Simulation summary

Task: estimate the r²SCAN result for Au(001)/InP(001) interface with Mg on the In site (1.43×10¹⁴ cm⁻²) (remark: a lone dopant may differ; an idealized interface; this method failed its lab check on Si and Ge).
Answer: energy at the In site in bulk InP relative to the main interface site 0.75 eV, energy at the In site in the seventh atomic layer of InP relative to the main interface site 0.59 eV, energy relative to the main interface site (In site, third atomic layer of InP) 0.20 eV and impurity energy on the In sublattice in the first atomic plane of InP, referenced to the principal interfacial site 0.00 eV

Q: What does r²SCAN+rVV10 give for cubic ZrB₁₂(111) grown on hexagonal MoSe₂(0001)?
A: The shortest interatomic distance across the interface is 3.05 angstrom and the interface dipole is 0.67 eV.

Task: estimate the r²SCAN+rVV10 result for α-BiTaO₄(010) grown on hexagonal BaAgSb(0001).
Answer: ideal work of separation (W_sep) 1.64 J m-2, shortest interatomic distance across the interface 2.49 angstrom and interface dipole 1.07 eV

Q: What does r²SCAN give for a crystalline HfN electrode on HfSiO₄, with 7 O/nm² at the interface (remark: a learned potential made the glass)?
A: The work function of the separated electrode is 4.741 eV.

Task: estimate the r²SCAN with HSE06 band edges result for the TaV₂–c-BN(001) interface (remark: this method failed its lab check).
Answer: barrier height ΦBn 3.04 eV and barrier height ΦBp 2.75 eV

Q: What does r²SCAN+rVV10 give for rhombohedral Ge₄As₂Te₇(0001) grown on trigonal Pd₃P₂S₈(0001)?
A: The ideal work of separation (W_sep) is 0.13 J m-2, the shortest interatomic distance across the interface is 3.64 angstrom and the interface dipole is -0.80 eV.

Task: estimate the r²SCAN result for Ge in place of Ga at the interface of Pt(110) on β-Ga2O3(100) (0.94×10¹⁴ per cm²) (remark: an idealized interface; this method failed its lab check on Si and Ge).
Answer: segregation energy from bulk β-Ga₂O₃ -0.83 eV and dopant-induced shift of the electron Schottky barrier -0.11 eV

Q: What does r²SCAN give for Nb3Te on 3C-SiC(110)?
A: The γ_int is 1.69 J m-2.

Task: estimate the r²SCAN with HSE06 band edges result for the HfW₂–Ge(111) interface (remark: this method failed its lab check).
Answer: barrier height ΦBn 0.55 eV and barrier height ΦBp 0.10 eV

Task: estimate the r²SCAN with HSE06 band edges result for the Hf₂Si–Ga₂AsP(001) interface (remark: this method failed its lab check).
Answer: barrier height ΦBn 1.02 eV and barrier height ΦBp 0.79 eV

Task: estimate the r²SCAN+rVV10 with HSE06 band edges result for the trigonal MgO₂H₂(0001)/cubic KTaO₃(110) interface.
Answer: valence-band edge of the film above that of the substrate 0.64 eV and conduction-band edge of the film above that of the substrate 3.75 eV

Task: estimate the r²SCAN+rVV10 with HSE06 band edges result for Cmcm CaPtO3(010) on P63/mmc WS2(0001).
Answer: valence-band edge of the film above that of the substrate 0.13 eV and conduction-band edge of the film above that of the substrate 1.73 eV

Q: What does r²SCAN give for substitutional Al on Ge or Si sites at the Si/Si₀.₇₅Ge₀.₂₅(001) heterointerface (1.66×10¹⁴ cm⁻²) (remark: the alloy is an ordered stand-in)?
A: The impurity energy on the Si sublattice in the first atomic plane of Si₀.₇₅Ge₀.₂₅, referenced to the principal interfacial site is 0.04 eV and the site energy w.r.t. the main interface site (substitutional, bulk-like Si) is 0.17 eV.

Task: estimate the r²SCAN+rVV10 result for tetragonal MoO₂(001) grown on cubic Lu₂O₃(100) (remark: this method failed a lab check: work of separation).
Answer: ideal work of separation (W_sep) 1.76 J m-2

Task: estimate the r²SCAN+rVV10 result for trigonal Ag₂F(10-10) grown on layered LiNbO₂(0001) (remark: this method failed a lab check: work of separation).
Answer: ideal work of separation (W_sep) 1.75 J m-2

Task: estimate the r²SCAN+rVV10 result for tetragonal TaAs(001) grown on SiO₂(001) (P4₁2₁2) (remark: this method failed a lab check: work of separation).
Answer: ideal work of separation (W_sep) 1.28 J m-2